Simulation summary

Ca2Pd5Zn2In in P4/mbm, no. 127 was studied in r2SCAN, where its hyperbolic bandwidth equals 0.00 eV and its mean imaginary dielectric constant ε₂ due to interband transitions at wavelengths of 800 to 2500 nm equals 36.

MgAg3 in I4/mmm, no. 139 was studied in r2SCAN, where its hyperbolic bandwidth equals 0.00 eV and its mean imaginary dielectric constant ε₂ due to interband transitions at wavelengths of 800 to 2500 nm equals 10.

Within r2SCAN+U, FePtO4 in Cmmm, no. 65 is found to have a hyperbolic bandwidth of 0.00 eV and a mean imaginary dielectric constant ε₂ due to interband transitions at wavelengths of 800 to 2500 nm of 6.8.